Calculated properties

wurtzite aluminum nitride (space group P6_3mc), Os at the Al position, charge state -2, total spin 3/2, approximate point group C3v
functional: DD-PBE0 on HSE06 geometries
summed spin population Σρ(Al): 0.37 electrons
summed spin population Σρ(N): 0.66 electrons
summed spin population Σρ(Os): 1.97 electrons

α-alumina (space group R-3c), Y at the Al position next to C at the O position, defect charge +3, electron spin 1/2, point symmetry ~C1
functional: DD-PBE0 on HSE06 geometries
summed spin population Σρ(Al): 0.07 electrons
summed spin population Σρ(C): 0.63 electrons
summed spin population Σρ(O): 0.26 electrons
summed spin population Σρ(Y): 0.04 electrons